Q: What does rev-vdW-DF2 give for Sr₂Zn₂In₂Cd₃Ga (No. 5)?
A: The average volume per atom is 25.0 Å^3/atom.

Task: estimate the r²SCAN result for wurtzite MgSe (P63mc) (+1.5% biaxial strain in the (11-20) plane).
Answer: average volume per atom 26.7 Å^3/atom

Task: estimate the r2SCAN+SOC result for BaCaNb2O6 (Fm-3m) (at 7.5 GPa).
Answer: average volume per atom 12.8 Å^3/atom

Q: What does AM05 give for BaAgZnAl₂ (No. 44)?
A: The average volume per atom is 22.5 Å^3/atom.

Q: What does LDA give for Ni₄Al₃Ge (No. 229)?
A: The average volume per atom is 11.5 Å^3/atom.

Task: estimate the HSE06 result for PdSnS₂ (No. 166).
Answer: average volume per atom 18.4 Å^3/atom

Q: What does EAM (force field) give for TaW₂Ti (No. 44)?
A: The average volume per atom is 16.8 Å^3/atom.

Q: What does PET-OMAD-S (machine-learned potential) give for Mo₄GeC₂Sb (No. 187)?
A: The average volume per atom is 13.8 Å^3/atom.

Task: estimate the mBEEF result for Mg₂CdO₃ (No. 164).
Answer: average volume per atom 10.6 Å^3/atom

Q: What does PBEsol give for CdZn₃Te₄ (No. 6)?
A: The average volume per atom is 29.4 Å^3/atom.

Task: estimate the PET-OMat-S (machine-learned potential) result for Co₄Zn (No. 87) (16 GPa).
Answer: average volume per atom 10.4 Å^3/atom

Q: What does PBEsol give for Be₂Si₂P₃Sb (No. 5)?
A: The average volume per atom is 18.2 Å^3/atom.

Task: estimate the SCAN+rVV10 result for Ca₂Os₂SiGeC (No. 8).
Answer: average volume per atom 17.5 Å^3/atom

Task: estimate the PET-OMAD-S (machine-learned potential) result for PtAg₃ (No. 194).
Answer: average volume per atom 16.1 Å^3/atom

Task: estimate the OFR2 result for La₃SnO (No. 221) (under biaxial strain of -1.6% in the (001) plane).
Answer: average volume per atom 24.6 Å^3/atom

Q: What does HSE06 give for Hf₂RhNi (No. 123)?
A: The average volume per atom is 16.6 Å^3/atom.

Q: What does GFN1-xTB (tight binding) give for ZrSi₃C₄ (No. 115)?
A: The average volume per atom is 12.5 Å^3/atom.

Task: estimate the HSE06 result for BaPAs (No. 11).
Answer: average volume per atom 27.5 Å^3/atom

Task: estimate the vdW-DF3-opt1 result for CdHgZn₂Te₂Se₂ (No. 3).
Answer: average volume per atom 28.4 Å^3/atom

Task: estimate the rVV10 result for Hf₄TiS₆Se₄ (No. 156) (+1% uniaxial strain parallel to [11̄00]).
Answer: average volume per atom 23.5 Å^3/atom

Q: What does AM05 give for Sn5GeSi2C2 (Cm)?
A: The average volume per atom is 22.3 Å^3/atom.

Task: estimate the SG4 result for CaHfSb₂ (No. 8).
Answer: average volume per atom 27.2 Å^3/atom

Task: estimate the r2SCAN-L result for InCu (No. 194).
Answer: average volume per atom 19.2 Å^3/atom

Q: What does LDA give for HfSnS₄ (No. 82) (remark: doubtful: it relaxed to a cell whose proportions differ from the given one's by over 8%)?
A: The average volume per atom is 25.4 Å^3/atom.